First-principles data

| crystal | method | length of the newly formed Sc–F bond in the first product [angstrom] | Sc–F Mayer bond order in the first product (new bond) | Hirshfeld partial charge on the Sc atom of the first product [e] | H-Cl bond length in the second product (bond formed by the reaction) [angstrom] | second-product Mayer bond order for the newly created H–Cl bond |
|---|---|---|---|---|---|---|
| gas-phase formation of ScF3 and HCl from ScClF2 and HF by protonolysis | ωB97X-D3(BJ) | 1.85 | 0.88 | 0.99 | 1.28 | 0.99 |